DFT results

With r²SCAN, we obtain for an O atom (bonded to 2 In and 2 Zn; 2.76 Å from the defect) at interstitial H (charge -1; as H on metal; nearest metals In at 1.8 Å, Zn at 2.3 Å, In at 2.8 Å, Zn at 3.0 Å and Zn at 3.1 Å) in a-InGaZnO (In:Ga:Zn = 4:2:3) (remark: such values missed their lab check; a learned potential made the glass; usually not the lowest form at this charge) an oxygen-17 quadrupolar coupling C_Q of 2.64 MHz and an EFG tensor asymmetry of 0.29. With r2SCAN-D4//ωB97X-D3(BJ), we obtain for the gas-phase dissociative electron attachment e⁻ + MoOFCl → MoFCl⁻ + O (remark: not checked against measurements) a minimum energy thermochemically required for the reaction at 0 K of 4.97 eV. Calculations on the CH2C(CH)C(CH2)O* + O* → CH2C(C)C(CH2)O* + OH* step on the (10-11) surface of Ru with harmonic transition-state theory on optB88-vdW//rev-vdW-DF2 (remark: the same calculation in rev-vdW-DF2 missed its lab check on barriers) yield a log10 of the forward rate coefficient in s⁻¹ per surface site at 200 °C, for unit coverages of the reactants of -0.8, a log10 of the forward rate coefficient in s⁻¹ per surface site at 300 °C, for unit coverages of the reactants of 1.7, a log10 of the forward rate coefficient in s⁻¹ per surface site at 400 °C, for unit coverages of the reactants of 3.4 and a log10 of the reverse rate constant in s⁻¹ at 300 °C, per site at unit coverages of 2.7. Calculations on CH2C(CH2)NH2(ads) → CH2C(CH2)NH(ads) + H(ads) on the Cu(111) surface with harmonic transition-state theory on optB88-vdW//rev-vdW-DF2 (remark: the same calculation in rev-vdW-DF2 missed its lab check on barriers) yield a decadic logarithm of the forward rate coefficient in s⁻¹ at 200 °C of -0.4, a decadic logarithm of the forward rate coefficient in s⁻¹ at 300 °C of 2.0, a decadic logarithm of the forward rate coefficient in s⁻¹ at 400 °C of 3.7 and a log10 of the reverse rate constant in s⁻¹ at 300 °C, per site at unit coverages of 6.7. With scalar-relativistic MP2, we obtain for a two-atom system of uncharged Fe and Hg in free space (most stable electronic state found, E = 0 for the dissociated atoms) (remark: not checked against measurements; less sure, as one determinant describes the pair poorly) a potential energy of interaction with the atoms 1.1 Å apart of 112.3 eV, a potential energy of interaction with the atoms 1.4 Å apart of 33.90 eV, a potential energy of interaction with the atoms 1.6 Å apart of 14.57 eV, a potential energy of interaction with the atoms 2 Å apart of 2.778 eV and a potential energy of interaction with the atoms 2.2 Å apart of 1.220 eV. Calculations on Rh (Fm-3m) (in compression along [100], other stresses relaxed) with r²SCAN (remark: past the first instability in r2SCAN) yield a volumetric strain (expansion positive) under 12% compressive strain of -2.2 %, a volumetric strain (expansion positive) under 13% compressive strain of -2.0 % and a volumetric strain (expansion positive) under 14% compressive strain of -1.6 %. With HSE06 on r2SCAN+rVV10 geometries, we obtain for an unsupported 4-cation-layer (011) slab cleaved from ferroelectric o-ZrO2 (Pca21) (1×2 slab, polar c axis, 1 extra O²⁻ on the as-cut positive face and as many missing from the as-cut negative face per 76 Å² cell) (remark: not checked against measurements) a bulk energy difference ΔE, parent phase minus monoclinic (P21/c) phase of 62.7 meV per cation. With rev-vdW-DF2//r2SCAN+rVV10, we obtain for the reaction O-H* + RuO4 → O* and (RuO4·H)* on Ru(0001) surface covered by disordered RuO2 with 3.8 OH/nm² (Ru native-oxide model) (1.57 nm² supercell) (remark: r2SCAN+rVV10 missed its lab check on barriers; a structure isn't fully relaxed; includes a rearrangement of the surface; its electronic state is in doubt; one patch of a glass that a learned potential made; other bonds change too) an energy barrier with respect to the adsorbed state of 0.95 eV. With r2SCAN with semicore states, we obtain for an In atom (bonded to 5 O at 2.04 to 2.29 Å) in amorphous In-Ga-Zn oxide (In:Ga:Zn = 1:1:2) (defect-free, quenched sample 4) (remark: such values missed their lab check, which had only other elements; a learned potential made the glass) a ¹¹⁵In NMR quadrupolar coupling parameter C_Q of 277 MHz. Calculations on gaseous MoCl(CO)4 (name: tetracarbonylchloromolybdenum) with ωB97M-V//ωB97X-D3(BJ) (remark: a ground state's spin is unsure) yield a cation energy change on optimisation from the neutral molecule's geometry of -0.46 eV. Calculations on substitutional Al on the Sn site in rutile tin dioxide (P4_2/mnm) (most favourable atomic arrangement for each defect charge) with HSEsol (remark: not checked against measurements) yield an Ω_rel at q = 0 of -6.8 Å³. With HSE06, we obtain for interstitial H in magnesium oxide (Fm-3m) (most favourable atomic arrangement for each defect charge) (remark: not checked against measurements) a thermodynamic transition level ε(+1/-1) relative to the valence band maximum at a hydrostatic volumetric strain of -1.5% of 4.892 eV, a thermodynamic transition level ε(+1/-1) relative to the valence band maximum at a hydrostatic volumetric strain of +1.5% of 4.790 eV, a defect level (+1/-1) above Ev with -2% biaxial strain in the (001) plane, in the energetically preferred orientation of 4.855 eV, a defect level (+1/-1) above Ev with +2% biaxial strain in the (001) plane, in the energetically preferred orientation of 4.701 eV, a CTL (+1/-1) from the valence band edge at -1% strain, [110] uniaxial loading, most favourable orientation of 4.838 eV and a CTL (+1/-1) from the valence band edge at +1% strain, [110] uniaxial loading, most favourable orientation of 4.783 eV.